First-principles data

When Os_Al in α-aluminium oxide (lowest-energy configuration for each charge state) is calculated with DFT (r2SCAN) (remark: not checked against measurements), the (0/−1) thermodynamic transition level above the valence band edge is 4.21 eV, the pressure dependence of the (0/-1) level above EV, d(ET − EV)/dP is 8 meV/GPa and the pressure coefficient of the depth of the (0/-1) charge transition level below the conduction band edge is 41 meV/GPa.
When an In atom (bonded to 7 O; 2.60 Å from the defect) at interstitial H (charge -1; as a hydroxyl; nearest metals Zn at 2.2 Å, In at 2.4 Å, In at 2.6 Å, In at 2.8 Å and Ga at 3.3 Å) in non-crystalline In–Ga–Zn oxide with [In]:[Ga]:[Zn] = 2:3:1 is calculated with DFT (r2SCAN) (remark: such values missed their lab check, which had only other elements; a learned potential made the glass; metals trap two of the electrons, and in HSE06 such forms are almost never as stable as charge +1), the ¹¹⁵In NQCC (C_Q) is 192 MHz and the ηQ is 0.73.